When holes in Y3GaS6 (space group Cmc21, orthorhombic) is calculated with HSE06 + spin-orbit coupling, the S at carrier concentration 1e+18 cm⁻³ and T = 900 K is 758 μV K⁻¹, the S at carrier concentration 1e+19 cm⁻³ and T = 900 K is 560 μV K⁻¹, the S at carrier concentration 1e+20 cm⁻³ and T = 900 K is 364 μV K⁻¹ and the S at carrier concentration 1e+21 cm⁻³ and T = 900 K is 185 μV K⁻¹.
When Ga2SnSe4 (space group Cccm, orthorhombic) is calculated with r2SCAN+rVV10 (remark: has imaginary modes; without LO-TO splitting), the maximum zone-center phonon frequency (no LO-TO splitting) is 290 cm^-1.
When MnRh2Se4 (space group Fd-3m) (at 600 K) is calculated with r²SCAN, the wavenumber below which vibrational modes carry 50% of the heat current is 46 cm^-1 and the wavenumber below which vibrational modes carry 90% of the heat current is 125 cm^-1.
We ran r2SCAN+U+rVV10 on NiSO4 (space group P21/m, monoclinic) (at 600 K) and found that its wavenumber below which vibrational modes carry 50% of the heat current is 68 cm^-1 and its wavenumber below which vibrational modes carry 90% of the heat current is 214 cm^-1.
When holes in Sr8CaP6 (space group R-3, rhombohedral) is calculated with HSE06 + spin-orbit coupling, the S at carrier concentration 1e+18 cm⁻³ and T = 300 K is 449 μV K⁻¹, the S at carrier concentration 1e+19 cm⁻³ and T = 300 K is 256 μV K⁻¹, the S at carrier concentration 1e+20 cm⁻³ and T = 300 K is 95 μV K⁻¹ and the S at carrier concentration 1e+21 cm⁻³ and T = 300 K is 24 μV K⁻¹.
We ran r²SCAN on Cu2MgSiSe2S2 (space group C2) and found that its ε∞ is 6.59, its ionic dielectric constant ε_ion is 2.18, its index of refraction (n) is 2.57, its Δn is 0.113, its below-gap reflectance is 0.193 and its electronic polarizability αe is 25.1 Å³ per formula unit.
When Sr3Se2S (space group P-3m1) (at 300 K) is calculated with r2SCAN+rVV10, the lattice thermal conductivity along the a axis is 8.7 W/m-K, the κL,b is 8.7 W/m-K and the lattice thermal conductivity along the c axis is 8.5 W/m-K.
When holes in BaSrAs2 (space group P-62m, hexagonal) is calculated with HSE06 + spin-orbit coupling, the S at carrier concentration 1e+18 cm⁻³ and T = 600 K is 545 μV K⁻¹, the S at carrier concentration 1e+19 cm⁻³ and T = 600 K is 350 μV K⁻¹, the S at carrier concentration 1e+20 cm⁻³ and T = 600 K is 174 μV K⁻¹ and the S at carrier concentration 1e+21 cm⁻³ and T = 600 K is 62 μV K⁻¹.